DFT results

According to r2SCAN meta-GGA, rhombohedral SnGe14Si in R3m, no. 160 has a unit-cell parameter a of 4.044 Å and a c of 79.24 Å.

At the r2SCAN meta-GGA level, triclinic AgCuMg2K2Se4 in P-1, no. 2 shows a shear modulus (VRH average) of 5.88 GPa, an E_VRH of 15.96 GPa, a Voigt-Reuss-Hill Poisson ratio ν_VRH of 0.356, a polycrystalline P-wave velocity of 2.637 km s⁻¹, a transverse acoustic velocity vT in polycrystalline form of 1.245 km s⁻¹ and a θD^el of 139.3 K.

According to HSE06 hybrid DFT, tetragonal magnesium yttrium sulfide MgY2S3 in I4/mmm, no. 139 has a theoretical band gap of 0.00 eV.

At the HSE06 hybrid DFT level, Ta substituting for Zr in Zr2FeAl3 in R-3m (1 in 8) (remark: doubtful: the run may have ended in a false, metastable or unconverged electronic or spin state) shows a DOS within ~0.4 eV of EF of 0.453 states/eV per atom, a spin polarisation in the vicinity of the Fermi level of 10.77 %, a cell spin magnetic moment of 11.59 μ_B and a largest on-site spin moment of 3.198 μ_B.

At the revTPSS level, a Pt-for-Ni substitution in hexagonal CoNiAl6 intermetallic in P-6m2, no. 187 (1 in 4) (remark: doubtful: it includes the strain energy of another functional's geometry) shows a substitutional energy of -0.73 eV.

According to r2SCAN meta-GGA, a vanadium-for-Sc substitution in B1 ScS (1 in 16) has a unit-cell parameter a of 5.203 Å, an average distance from the impurity site to the 6 nearest atoms of 2.544 Å and a change in cell volume per atom of -0.359 %.

According to PBEsol+SOC, the (100) tetragonal calcium manganese rhodium phosphide CaMnRhP2 surface in I-4m2, no. 119 (3.9 Å film) has a DOS within ~0.2 eV of EF of 0.611 states/eV per atom, a largest on-site spin moment of 3.293 μ_B and a maximum on-site orbital magnetic moment (absolute value) of 0.023 μ_B.

At the r2SCAN+SOC level, a neutral S interstitial in TaNb4Se2S2 in C2/m (27-atom cell, from the pure elements) (remark: doubtful: it includes the strain energy of another functional's geometry) shows an E_form of 2.99 eV.

At the DFT (PBEsol) level, monoclinic calcium cobalt germanide Ca2Co5Ge4 in C2/m, no. 12 shows a net magnetization of 0.07 μB/atom.

At the r2SCAN meta-GGA level, neutral interstitial Sn in monoclinic rhodium tin antimonide Rh4Sn3Sb in Pm, no. 6 (32-atom cell, from the pure elements) (remark: doubtful: a label or description may not fit the structure that was computed) shows an E_form of 3.02 eV.

At the DFT (PBEsol) level, a (0001) thin film of TaNi3 intermetallic (about 13 Å thick) shows a theoretical band gap of 0.00 eV.

At the r2SCAN+D3(BJ)-ATM level, neutral interstitial Si in tetragonal calcium titanium platinum silicide Ca2TiPt3Si4 in P-4m2, no. 115 (30-atom cell, from the pure elements) shows an E_form of 1.83 eV.

According to MVS, a Pt-for-Ag substitution in tetragonal AuAg2 intermetallic in I4/mmm, no. 139 (1 in 18) (remark: doubtful) has a DOS within ~0.4 eV of EF of 0.238 states/eV per atom.

According to HSE06 hybrid DFT, the (010) monoclinic lanthanum bismuth selenide La6BiSe5 surface in C2/m, no. 12 (19.5 Å film) has a theoretical band gap of 0.00 eV.

According to PET-OMat-S (machine-learned potential), MgScZr in P4/nmm has a bulk modulus B of 54 GPa.

According to r2SCAN meta-GGA, orthorhombic AgAu2Sn intermetallic in Cmc2_1, no. 36 has a density of 12.86 g cm⁻³, a mean nearest-neighbour distance of 2.789 Å, a unit-cell parameter a of 3.374 Å, a b of 10.73 Å, a c of 8.855 Å and a mean Au–neighbor distance (8 nearest neighbors) of 2.884 Å.

At the r2SCAN+rVV10 level, a Be-for-Sn substitution in stannite SnZnCu2S4 (1 in 4) (remark: doubtful: the moment doesn't fit the electron count, so bands are partly filled on this k-mesh) shows a cell spin magnetic moment of 0.701 μ_B and a largest on-site spin moment of 0.049 μ_B.

According to DFT-LDA, tetragonal hafnium iridium gold silicide Hf4IrAuSi4 in P4/m, no. 83 (remark: doubtful: it includes the strain energy of another functional's geometry) has a ΔEf of -0.86 eV per atom.

According to DFT (PBEsol), the (10-10) rhombohedral scandium sulfide Sc2S3 surface in R-3c, no. 167 (5.5 Å film) has an ionization potential of 6.69 eV.

At the DFT (PBEsol) level, a P-for-Si substitution (site 5 of 7) in monoclinic Si7C in Pm, no. 6 (1.79% P) shows a DOS within ~0.4 eV of EF of 0.133 states/eV per atom.

At the DFT (PBEsol) level, CsAgSnCl6 in P312 (remark: without LO-TO splitting) shows a top zone-centre optical mode of 289 cm-1.

According to r2SCAN+SOC, the (10-10) surface of Mg4Rh2PtAu in R-3m (3.8 Å film) has a theoretical band gap of 0.00 eV.

At the r2SCAN meta-GGA level, Cu2ZnSiTe4 in P1 shows a ΔEf of -0.23 eV per atom.

According to OFR2, tetragonal strontium tantalum oxide Sr7TaO8 in I4/mmm, no. 139 (far pair) (remark: doubtful) has a cell spin magnetic moment of 0.370 μ_B and a largest on-site spin moment of 0.233 μ_B.